AM05 run on SrAs2Se3S (P1, triclinic) (remark: doubtful: it includes the strain energy of another functional's geometry) finished: energy of mixing from SrAs2S4 and SrAs2Se4 in the P1 structure = -9.069 meV/atom
MS-PBEl run on SrAs2SeS3 (P1) finished: energy of mixing from SrAs2S4 and SrAs2Se4 in the P1 structure = -6.270 meV/atom